DFT results

With r2SCAN+rVV10, we obtain for C7H5CuN6S [P2_1/c] a distance to the next valence band of 0.00 eV.
Calculations on AgPbInF6 [P4_2nm] with r2SCAN meta-GGA yield a distance to the next valence band of 0.00 eV.
Calculations on Ba2BiAlS5 [Cmc21] with r2SCAN+rVV10 yield a distance to the next valence band of 0.00 eV.
With r2SCAN+rVV10, we obtain for C9H14Br2N4 [P2_1/m] a distance to the next valence band of 0.00 eV.
Calculations on Cs2LiScI6 [P-3m1] with r2SCAN+rVV10 yield a distance to the next valence band of 0.12 eV.
Calculations on Cs3Er(AsO4)2 [P-3m1] with r2SCAN meta-GGA yield a distance to the next valence band of 0.00 eV.
With r2SCAN meta-GGA, we obtain for LiBF4·H2O [Pnna] a distance to the next valence band of 0.00 eV.
With r2SCAN meta-GGA, we obtain for BiGaTeO6 [P312] a distance to the next valence band of 1.20 eV.